Calculated properties

At the rev-vdW-DF2 level, the reaction BHCl2* → BHCl* + Cl* on Ru(0001) (remark: this method missed its lab check) shows a barrier height from the adsorbed reactant to the transition state of 0.08 eV and a TS energy vs. gas-phase reactant of -2.07 eV.
According to RPBE//rev-vdW-DF2, the reaction Rh(cyclo[CH2CH2CHCHCH2CHCHCH])(EtCp)* → Rh(EtCp)* + cyclo[CH2CH2CHCHCH2CHCHCH]* on Rh(111) (remark: DFT didn't follow the whole path) has a barrier height from the adsorbed reactant to the transition state of 1.19 eV.
According to rev-vdW-DF2, the decomposition of surface-bound SiOH to surface-bound OH and silicon adatom on Mo(321) (remark: this method missed its lab check) has a barrier height from the adsorbed reactant to the transition state of 0.11 eV.